Y2TeSe in P63/mmc, neutral Te-on-Se antisite, cell size N_atoms = 32 by r2SCAN → mean outward displacement of first-shell atoms from the defect site 0.151 Å, maximum atomic displacement in the host lattice 0.152 Å
TiAl3N4 in I4/mmm, neutral Al-on-Ti antisite, 40-atom cell by r2SCAN → mean outward displacement of first-shell atoms from the defect site -0.059 Å, maximum atomic displacement in the host lattice 0.062 Å
In5GaP4Sb2 in C222, neutral Sb-on-P antisite, 24-atom cell by r2SCAN → mean outward displacement of first-shell atoms from the defect site 0.177 Å, maximum atomic displacement in the host lattice 0.211 Å
CoCuSnBi in P3m1, neutral Cu vacancy defect, cell size N_atoms = 36 by r2SCAN → mean outward displacement of first-shell atoms from the defect site -0.036 Å, maximum atomic displacement in the host lattice 0.111 Å
Ge2Si in I41/amd, neutral Si vacancy defect, cell size N_atoms = 30 by r2SCAN → mean outward displacement of first-shell atoms from the defect site -0.261 Å, maximum atomic displacement in the host lattice 0.265 Å
Mn4CrSe8 in R-3m, neutral Se vacancy (4-fold site), 26-atom cell by PBEsol → mean outward displacement of first-shell atoms from the defect site 0.204 Å, maximum atomic displacement in the host lattice 0.401 Å
Mg3Sn2ZnO6 in Pm, neutral Sn vacancy defect (site 1 of 2), cell size N_atoms = 24 by r2SCAN+D3(BJ) → mean outward displacement of first-shell atoms from the defect site 0.116 Å, maximum atomic displacement in the host lattice 0.507 Å
RbMnAs in P4/nmm, neutral As-on-Mn antisite, 24-atom cell by PBEsol → mean outward displacement of first-shell atoms from the defect site 0.192 Å, maximum atomic displacement in the host lattice 0.203 Å
MgIrCuAl in F-43m, neutral Ir-on-Cu antisite, cell size N_atoms = 32 by r2SCAN → mean outward displacement of first-shell atoms from the defect site -0.011 Å, maximum atomic displacement in the host lattice 0.039 Å
AgCu3Zn4 in P4/mmm, neutral Ag-on-Cu antisite (site 2 of 3), cell size N_atoms = 32 by r2SCAN → mean outward displacement of first-shell atoms from the defect site 0.050 Å, maximum atomic displacement in the host lattice 0.058 Å
Hf8C4N3 in C2/m, neutral N-on-C antisite (site 2 of 3), 30-atom cell by r2SCAN → mean outward displacement of first-shell atoms from the defect site 0.013 Å, maximum atomic displacement in the host lattice 0.031 Å
VAu6Cu in Pmmm, neutral vanadium-on-Cu antisite, cell size N_atoms = 32 by r2SCAN → mean outward displacement of first-shell atoms from the defect site 0.017 Å, maximum atomic displacement in the host lattice 0.041 Å
In4Ga4SeTe7 in Pm, neutral Ga vacancy defect (site 1 of 4), cell size N_atoms = 32 by r2SCAN+D3(BJ) → mean outward displacement of first-shell atoms from the defect site -0.575 Å, maximum atomic displacement in the host lattice 1.632 Å
SrPd2GaSi in P4/nmm, neutral Si vacancy defect, cell size N_atoms = 40 by r2SCAN → mean outward displacement of first-shell atoms from the defect site 0.281 Å, maximum atomic displacement in the host lattice 0.582 Å
HfGeSiN4 in Cm, neutral Si vacancy (4-fold site), 28-atom cell by r2SCAN → mean outward displacement of first-shell atoms from the defect site 0.319 Å, maximum atomic displacement in the host lattice 0.627 Å
TaW4N5 in P-6m2, neutral Ta vacancy defect, cell size N_atoms = 40 by r2SCAN → mean outward displacement of first-shell atoms from the defect site 0.060 Å, maximum atomic displacement in the host lattice 0.103 Å
RbPbAs in P63mc, neutral Pb vacancy defect, cell size N_atoms = 24 by r2SCAN → mean outward displacement of first-shell atoms from the defect site -0.124 Å, maximum atomic displacement in the host lattice 0.164 Å
Pb4AsI5 in P-1, neutral Pb-on-I antisite (site 1 of 3), 30-atom cell by r2SCAN → mean outward displacement of first-shell atoms from the defect site -0.100 Å, maximum atomic displacement in the host lattice 0.158 Å
RuCu3Al6 in P3m1, neutral Cu vacancy defect (site 3 of 3), cell size N_atoms = 30 by r2SCAN → mean outward displacement of first-shell atoms from the defect site -0.034 Å, maximum atomic displacement in the host lattice 0.100 Å
CaPd4Al6 in P-6m2, neutral Pd vacancy (9-fold site), 33-atom cell by r2SCAN → mean outward displacement of first-shell atoms from the defect site -0.067 Å, maximum atomic displacement in the host lattice 0.114 Å
Ti5Ge3O in P63/mcm, neutral O vacancy defect, cell size N_atoms = 36 by r2SCAN → mean outward displacement of first-shell atoms from the defect site 0.034 Å, maximum atomic displacement in the host lattice 0.079 Å
Ni4CuAl3 in P4/mmm, neutral Cu vacancy, 32-atom cell by r2SCAN → mean outward displacement of first-shell atoms from the defect site -0.051 Å, maximum atomic displacement in the host lattice 0.096 Å
WMoRuNi in Pmmm, neutral Ni-on-W antisite, cell size N_atoms = 32 by r2SCAN → mean outward displacement of first-shell atoms from the defect site -0.031 Å, maximum atomic displacement in the host lattice 0.045 Å
Sc2Te3 in C2/m, neutral Te vacancy defect (site 2 of 2), cell size N_atoms = 30 by r2SCAN → mean outward displacement of first-shell atoms from the defect site 0.296 Å, maximum atomic displacement in the host lattice 0.336 Å
PdCuAl2 in P4/mmm, neutral Cu vacancy defect, cell size N_atoms = 32 by r2SCAN → mean outward displacement of first-shell atoms from the defect site -0.059 Å, maximum atomic displacement in the host lattice 0.059 Å
Ga5AlAs2Sb4 in Cm, neutral Ga-on-As antisite (next to 4 Ga), 36-atom cell by r2SCAN → mean outward displacement of first-shell atoms from the defect site -0.047 Å, maximum atomic displacement in the host lattice 0.074 Å
Zn7S6Se in Imm2, neutral Se-on-S antisite (site 2 of 3), cell size N_atoms = 28 by r2SCAN → mean outward displacement of first-shell atoms from the defect site 0.084 Å, maximum atomic displacement in the host lattice 0.095 Å
La3RhIn3Sn2 in P31m, neutral Sn vacancy defect, cell size N_atoms = 27 by r2SCAN → mean outward displacement of first-shell atoms from the defect site -0.060 Å, maximum atomic displacement in the host lattice 0.095 Å
Sc4WRu5 in P4/mmm, neutral W-on-Ru antisite (site 1 of 3), cell size N_atoms = 40 by r2SCAN → mean outward displacement of first-shell atoms from the defect site 0.070 Å, maximum atomic displacement in the host lattice 0.074 Å
In3Sn5 in Pmmm, neutral Sn vacancy (site 2 of 4), 32-atom cell by r2SCAN → mean outward displacement of first-shell atoms from the defect site -0.142 Å, maximum atomic displacement in the host lattice 0.373 Å
HfTiW14 in Cmmm, neutral W vacancy defect (site 3 of 6), cell size N_atoms = 32 by r2SCAN → mean outward displacement of first-shell atoms from the defect site -0.052 Å, maximum atomic displacement in the host lattice 0.139 Å
TiNbVSn in F-43m, neutral Nb-on-vanadium antisite, cell size N_atoms = 32 by r2SCAN (remark: doubtful) → mean outward displacement of first-shell atoms from the defect site 0.037 Å, maximum atomic displacement in the host lattice 0.041 Å